First-principles data

We ran HSE06 on MgB2GeO6 (space group R-3) and found that its computed band gap is 6.60 eV.
When Zn3MgSe4 (space group P-43m) is calculated with r2SCAN, the hole effective mass (harmonic mean over directions) is 0.340 m₀.
When BAl4As4Sb (space group Imm2) is calculated with PET-MAD-S 1.6+D3(BJ) (machine-learned potential), the Voigt–Reuss–Hill shear modulus is 42.67 GPa, the Young's modulus (Voigt–Reuss–Hill average) is 107.4 GPa, the Hill-averaged Poisson ratio is 0.259, the hardness (Vickers, empirical estimate) is 6.443 GPa, the longitudinal sound speed in the polycrystalline material is 5.651 km/s and the vt (polycrystal) is 3.223 km/s.
When c-Zr3N4 (-2% biaxial strain in the (001) plane) is calculated with Hartree-Fock, the strain energy per atom is 8.994 meV per atom and the mean in-plane stress σ∥ (positive = tensile) is -7.186 GPa.
We ran PBEsol on AgBa2LiP2 (space group P-6m2) and found that its elastic tensor component C13 is 29.40 GPa, its elastic tensor component C33 is 74.48 GPa, its elastic tensor component C44 is 32.82 GPa, its Hill-averaged Poisson ratio is 0.227, its longitudinal sound speed in the polycrystalline material is 4.378 km/s and its vt (polycrystal) is 2.603 km/s.
When BaZrN2 (space group I-42d) is calculated with PET-OMat-S (machine-learned potential) (remark: without LO-TO splitting), the highest Γ-point phonon frequency is 762 cm^-1.
When SrPtP (space group P-6m2) is calculated with PBEsol, the formation energy is -1.12 eV/atom.
When GaIrTiSr (space group F-43m) is calculated with HSE06, the V/N is 17.9 Å³/atom.